Simulation summary

crystal; system; method; remark; defect level (0/-1) above E_V of 4H-SiC [eV]
Si-site Al near the boundary between SiO2 and polar-face 4H-SiC; d = 3.2 Å into 4H-SiC, interface 1: SiO2/Si-face 4H-SiC(0001); HISS; "one site in one model; the same calculation in HSE06 missed its lab check"; 0.21